When MgCo4F10 (space group C2) (pair: Co Mg) is calculated with a learned potential, in random cells that it relaxed and DFT didn't, the ordering energy ΔE<sub>ord</sub> from a machine-learned interatomic potential, in cells optimised with that potential and not with DFT is -1 meV/atom. When monoclinic Mn<sub>3</sub>SiO<sub>8</sub> (space group No. 3) (pair: Mn Si) is calculated with a learned potential, in random cells that it relaxed and DFT didn't, the ordering energy ΔE<sub>ord</sub> from a machine-learned interatomic potential, in cells optimised with that potential and not with DFT is 0.0 meV/atom.